Computed values

## TiN/o-Hf0.5Zr0.5O2/TiN stack in short circuit ((001)-oriented Pca2_1 film, Ti-terminated (111) electrodes), 8 cation planes thick, ordered alloy, rock-salt TiN strained to fit the film, abrupt single-domain model, polarization counted from cubic fluorite, with Nb in place of the metal of the electrode's first plane at its top interface, polarized away from the top interface
PBEsol with a finer k-mesh on r2SCAN+rVV10 geometries results
remark: the same calculation in HSE06 missed its lab check; the film became distorted at an interface
Schottky barrier for electrons Φ_Bn (P away from the contact): 0.84 eV
electron injection barrier at the electrode to which the polarization points: 0.32 eV
p-type SBH (polarization away from the interface): 3.17 eV
Schottky barrier for holes Φ_Bp (P toward the contact): 3.69 eV